| crystal | symmetry | functional | result |
|---|---|---|---|
| CrHf2S4 | C2/m | DFT-r2SCAN | states at the Fermi level per eV per atom of its element (Cr 3d) 0.41; states at the Fermi level per eV per atom of its element (Hf 5d) 0.58; states at the Fermi level per eV per atom of its element (S 3p) 0.087 |
| Ti5ZnBi2 | I4/mcm | DFT-r2SCAN | states at the Fermi level per eV per atom of its element (Ti 3d) 0.88; states at the Fermi level per eV per atom of its element (Zn 3d) 0.021; states at the Fermi level per eV per atom of its element (Bi 6s) 0.006; states at the Fermi level per eV per atom of its element (Bi 6p) 0.053 |
| BaZn2In9 | P6/mmm | DFT-r2SCAN | states at the Fermi level per eV per atom of its element (Ba 5d) 0.58; states at the Fermi level per eV per atom of its element (Zn 3d) 0.015; states at the Fermi level per eV per atom of its element (In 5s) 0.12; states at the Fermi level per eV per atom of its element (In 5p) 0.34 |
| Ca6AgAu2 | Immm | DFT-r2SCAN | states at the Fermi level per eV per atom of its element (Ca 3d) 0.58; states at the Fermi level per eV per atom of its element (Ag 4d) 0.024; states at the Fermi level per eV per atom of its element (Au 5d) 0.037 |